Simulation summary

Task: estimate the PBE result for Li₃SrAlTe₄ in No. 215 ((001) plane strained biaxially by +2%, remaining dimensions unchanged).
Answer: mean nearest-neighbor separation 2.826 Å, shortest Al nearest-neighbour distance 2.688 Å and longest Al bond length in the first coordination shell 2.688 Å

Task: estimate the HSE06@PBE result for HfSi4C5 in P3m1.
Answer: theoretical Eg 2.05 eV

Task: estimate the PBE result for Sc5CoSb3 in P63/mcm.
Answer: density 5.656 g/cm3, mean nearest-neighbor separation 2.787 Å, cell parameter a 8.599 Å, lattice parameter c 5.951 Å and mean distance d_avg of the 6 nearest atoms from the Co site 2.558 Å

Q: What does CHGNet 0.3.0 (machine-learned potential) give for zirconium disilicide in No. 70?
A: The lowest ω_opt(Γ) (< 0 if imaginary) is 70.13 1/cm.

Task: estimate the PBE result for InGa4P3As2 in R3m (remark: doubtful: the gap is so narrow that the bands may be crossed or inverted).
Answer: theoretical Eg 0.09 eV

Task: estimate the PBEsol result for rubidium aluminate in No. 227.
Answer: theoretical min. direct gap 3.363 eV

Q: What does PBEsol give for GeZr₃O₈ in No. 25?
A: The theoretical min. direct gap is 2.238 eV.

Task: estimate the LDA result for BiNb2Ge2Sb in P4mm (-1.6% biaxial strain in the (100) plane).
Answer: density of electronic states g(E) within roughly 0.2 eV on either side of the Fermi level 0.288 states/eV per atom

Task: estimate the r²SCAN result for ordered In₁.₅Al₀.₅O₃ in No. 146.
Answer: average electron effective mass 0.24 m_e

Task: estimate the LDA result for YInSnMoS₈ in No. 119 (remark: doubtful: it includes the strain energy of another functional's geometry).
Answer: E_form -0.67 eV atom⁻¹

Task: estimate the PET-OMAD-S (machine-learned potential) result for willemite-II trisilicon tetranitride in No. 220 (-1.5% uniaxial strain parallel to [001]).
Answer: E_strain 1.601 meV per atom and longitudinal stress in uniaxial tension (+) or compression (−) -3.576 GPa

Task: estimate the PBEsol result for Pb₃HfTi₂O₉ in No. 123.
Answer: density 9.043 g/cm3, mean nearest-neighbor separation 2.126 Å, cell parameter a 4.007 Å, lattice parameter c 11.89 Å and mean distance d_avg of the 6 nearest atoms from the Hf site 2.036 Å

Q: What does r²SCAN give for Sr₂TiN₂Br₂ in No. 139 (at a pressure of 10 GPa)?
A: The theoretical min. direct gap is 0.629 eV.

Q: What does PBEsol give for Ca₃CdO₄ in No. 65 (-1.5% strain along [100], no Poisson relaxation)?
A: The lowest ω_opt(Γ) (< 0 if imaginary) is 115.7 1/cm, the average high-frequency dielectric constant is 4.282 and the orientationally averaged refractive index in the long-wavelength limit is 2.069.

Task: estimate the PBEsol result for InGa₃P₂As₂ in No. 25.
Answer: longest As bond length in the first coordination shell 2.588 Å

Task: estimate the PBE result for PbMg₃S₄ in No. 160 (remark: doubtful).
Answer: mh* (harmonic average over directions) 2.064 m_e